Simulation summary

r²SCAN+rVV10 predicts that monoclinic ZrCl4 (#13) has a vibrational Helmholtz energy A_vib at 50 K of 32 meV/atom, a vibrational Helmholtz energy A_vib at 100 K of 27 meV/atom, a vibrational Helmholtz energy A_vib at 200 K of 5 meV/atom, a vibrational Helmholtz energy A_vib at 298 K of -27 meV/atom, a vibrational Helmholtz energy A_vib at 600 K of -168 meV/atom and a vibrational Helmholtz energy A_vib at 1000 K of -414 meV/atom. DFT-r2SCAN predicts that monoclinic ScGaAl2O6 (#15) has a vibrational Helmholtz energy A_vib at 50 K of 81 meV/atom, a vibrational Helmholtz energy A_vib at 100 K of 81 meV/atom, a vibrational Helmholtz energy A_vib at 200 K of 75 meV/atom, a vibrational Helmholtz energy A_vib at 298 K of 63 meV/atom, a vibrational Helmholtz energy A_vib at 600 K of -6 meV/atom and a vibrational Helmholtz energy A_vib at 1000 K of -151 meV/atom. r²SCAN+rVV10 predicts that monoclinic AlCl4 (#12) has a vibrational Helmholtz energy A_vib at 50 K of 38 meV/atom, a vibrational Helmholtz energy A_vib at 100 K of 33 meV/atom, a vibrational Helmholtz energy A_vib at 200 K of 14 meV/atom, a vibrational Helmholtz energy A_vib at 298 K of -16 meV/atom, a vibrational Helmholtz energy A_vib at 600 K of -147 meV/atom and a vibrational Helmholtz energy A_vib at 1000 K of -380 meV/atom. DFT-r2SCAN predicts that perovskite LaLuO3 has a vibrational Helmholtz energy A_vib at 50 K of 51 meV/atom, a vibrational Helmholtz energy A_vib at 100 K of 48 meV/atom, a vibrational Helmholtz energy A_vib at 200 K of 35 meV/atom, a vibrational Helmholtz energy A_vib at 298 K of 13 meV/atom, a vibrational Helmholtz energy A_vib at 600 K of -94 meV/atom and a vibrational Helmholtz energy A_vib at 1000 K of -293 meV/atom. DFT-r2SCAN predicts that rhombohedral Ba6SrZr(BO3)6 (#148) has a vibrational Helmholtz energy A_vib at 50 K of 83 meV/atom, a vibrational Helmholtz energy A_vib at 100 K of 80 meV/atom, a vibrational Helmholtz energy A_vib at 200 K of 69 meV/atom, a vibrational Helmholtz energy A_vib at 298 K of 50 meV/atom, a vibrational Helmholtz energy A_vib at 600 K of -40 meV/atom and a vibrational Helmholtz energy A_vib at 1000 K of -212 meV/atom. r²SCAN+U gives LiNbO3-type FeScO3 a vibrational Helmholtz energy A_vib at 50 K of 67 meV/atom, a vibrational Helmholtz energy A_vib at 100 K of 67 meV/atom, a vibrational Helmholtz energy A_vib at 200 K of 60 meV/atom, a vibrational Helmholtz energy A_vib at 298 K of 46 meV/atom, a vibrational Helmholtz energy A_vib at 600 K of -32 meV/atom and a vibrational Helmholtz energy A_vib at 1000 K of -192 meV/atom. DFT-r2SCAN gives GeSi2As4 (I-42m) a vibrational Helmholtz energy A_vib at 50 K of 39 meV/atom, a vibrational Helmholtz energy A_vib at 100 K of 36 meV/atom, a vibrational Helmholtz energy A_vib at 200 K of 19 meV/atom, a vibrational Helmholtz energy A_vib at 298 K of -7 meV/atom, a vibrational Helmholtz energy A_vib at 600 K of -129 meV/atom and a vibrational Helmholtz energy A_vib at 1000 K of -350 meV/atom. DFT-r2SCAN predicts that rhombohedral ordered MgSe0.5S0.5 (#166) has a vibrational Helmholtz energy A_vib at 50 K of 36 meV/atom, a vibrational Helmholtz energy A_vib at 100 K of 34 meV/atom, a vibrational Helmholtz energy A_vib at 200 K of 19 meV/atom, a vibrational Helmholtz energy A_vib at 298 K of -6 meV/atom, a vibrational Helmholtz energy A_vib at 600 K of -126 meV/atom and a vibrational Helmholtz energy A_vib at 1000 K of -344 meV/atom. DFT-r2SCAN gives triclinic RbLiTeO3·2H2O (#1) a vibrational Helmholtz energy A_vib at 50 K of 143 meV/atom, a vibrational Helmholtz energy A_vib at 100 K of 140 meV/atom, a vibrational Helmholtz energy A_vib at 200 K of 129 meV/atom, a vibrational Helmholtz energy A_vib at 298 K of 111 meV/atom, a vibrational Helmholtz energy A_vib at 600 K of 28 meV/atom and a vibrational Helmholtz energy A_vib at 1000 K of -128 meV/atom. r²SCAN+rVV10 gives rhombohedral InSiTe (#166) a vibrational Helmholtz energy A_vib at 50 K of 31 meV/atom, a vibrational Helmholtz energy A_vib at 100 K of 25 meV/atom, a vibrational Helmholtz energy A_vib at 200 K of 2 meV/atom, a vibrational Helmholtz energy A_vib at 298 K of -31 meV/atom, a vibrational Helmholtz energy A_vib at 600 K of -176 meV/atom and a vibrational Helmholtz energy A_vib at 1000 K of -428 meV/atom. r²SCAN+U gives rhombohedral Cu3MgFe2O8 (#166) a vibrational Helmholtz energy A_vib at 50 K of 65 meV/atom, a vibrational Helmholtz energy A_vib at 100 K of 64 meV/atom, a vibrational Helmholtz energy A_vib at 200 K of 57 meV/atom, a vibrational Helmholtz energy A_vib at 298 K of 42 meV/atom, a vibrational Helmholtz energy A_vib at 600 K of -40 meV/atom and a vibrational Helmholtz energy A_vib at 1000 K of -204 meV/atom. DFT-r2SCAN predicts that cubic Ba4Ir6O19 (#197) has a vibrational Helmholtz energy A_vib at 50 K of 64 meV/atom, a vibrational Helmholtz energy A_vib at 100 K of 62 meV/atom, a vibrational Helmholtz energy A_vib at 200 K of 51 meV/atom, a vibrational Helmholtz energy A_vib at 298 K of 33 meV/atom, a vibrational Helmholtz energy A_vib at 600 K of -60 meV/atom and a vibrational Helmholtz energy A_vib at 1000 K of -238 meV/atom. r²SCAN+rVV10 gives rhombohedral Na4CdP2 (#166) a vibrational Helmholtz energy A_vib at 50 K of 29 meV/atom, a vibrational Helmholtz energy A_vib at 100 K of 25 meV/atom, a vibrational Helmholtz energy A_vib at 200 K of 4 meV/atom, a vibrational Helmholtz energy A_vib at 298 K of -28 meV/atom, a vibrational Helmholtz energy A_vib at 600 K of -168 meV/atom and a vibrational Helmholtz energy A_vib at 1000 K of -414 meV/atom. r²SCAN+rVV10 gives monoclinic C10H10Br4MnN2 (#15) a vibrational Helmholtz energy A_vib at 50 K of 189 meV/atom, a vibrational Helmholtz energy A_vib at 100 K of 187 meV/atom, a vibrational Helmholtz energy A_vib at 200 K of 178 meV/atom, a vibrational Helmholtz energy A_vib at 298 K of 165 meV/atom, a vibrational Helmholtz energy A_vib at 600 K of 103 meV/atom and a vibrational Helmholtz energy A_vib at 1000 K of -19 meV/atom. DFT-r2SCAN predicts that LiPdAl2 (Fm-3m) has a vibrational Helmholtz energy A_vib at 50 K of 48 meV/atom, a vibrational Helmholtz energy A_vib at 100 K of 46 meV/atom, a vibrational Helmholtz energy A_vib at 200 K of 34 meV/atom, a vibrational Helmholtz energy A_vib at 298 K of 14 meV/atom, a vibrational Helmholtz energy A_vib at 600 K of -90 meV/atom and a vibrational Helmholtz energy A_vib at 1000 K of -285 meV/atom. r²SCAN+rVV10 gives orthorhombic AsPO4 (#62) a vibrational Helmholtz energy A_vib at 50 K of 90 meV/atom, a vibrational Helmholtz energy A_vib at 100 K of 89 meV/atom, a vibrational Helmholtz energy A_vib at 200 K of 80 meV/atom, a vibrational Helmholtz energy A_vib at 298 K of 66 meV/atom, a vibrational Helmholtz energy A_vib at 600 K of -10 meV/atom and a vibrational Helmholtz energy A_vib at 1000 K of -162 meV/atom.